Computed values

| formula | space group | method | result |
|---|---|---|---|
| CaAu2Ga2 | I4/mmm, no. 139 | r2SCAN | field gradient Vzz (Ca) 2.31 ×10²¹ V/m²; field gradient's asymmetry (Ca) 0.00; quadrupole coupling size (Ca) 2.27 MHz; highest NQR line (Ca) 0.487 MHz; field gradient Vzz (Ga) -2.68 ×10²¹ V/m²; field gradient's asymmetry (Ga) 0.00 |
| V6WAl | Amm2, no. 38 | r2SCAN | field gradient Vzz (W) -8.66 ×10²¹ V/m²; field gradient's asymmetry (W) 0.44; field gradient Vzz (Al) -0.64 ×10²¹ V/m²; field gradient's asymmetry (Al) 0.47; quadrupole coupling size (Al) 2.26 MHz; highest NQR line (Al) 0.652 MHz |